Task: estimate the ωB97M-V//ωB97X-D3(BJ) result for gaseous As(SiMe3)Cl2 (name: dichloro(trimethylsilyl)arsine).
Answer: As 4p share of the orbital emptied by vertical ionization 46 %, Cl 3p share of the orbital emptied by vertical ionization 26 %, Si 3p share of the orbital emptied by vertical ionization 11 %, C 2p share of the orbital emptied by vertical ionization 7 %, As 4s share of the orbital emptied by vertical ionization 4 % and root-mean-square radius of the orbital emptied by vertical ionization 2.1 Å

Task: estimate the ωB97M-V//ωB97X-D3(BJ) result for gaseous As(NMe2)2 (name: bis(dimethylamido)arsenic).
Answer: As 4p share of the orbital emptied by vertical ionization 69 %, N 2p share of the orbital emptied by vertical ionization 22 %, H 1s share of the orbital emptied by vertical ionization 5 % and root-mean-square radius of the orbital emptied by vertical ionization 1.9 Å

Task: estimate the ωB97M-V//ωB97X-D3(BJ) result for gaseous AsH2Cl (name: chloroarsine).
Answer: As 4p share of the orbital emptied by vertical ionization 40 %, Cl 3p share of the orbital emptied by vertical ionization 37 %, As 4s share of the orbital emptied by vertical ionization 12 %, H 1s share of the orbital emptied by vertical ionization 10 % and root-mean-square radius of the orbital emptied by vertical ionization 1.8 Å